DFT results

gamma-diindium triselenide by DD-RSH-CAM with spin-orbit coupling → theoretical VBM–CBM gap 2.2 eV; vs expt.: band gap = 1.81 eV (γ)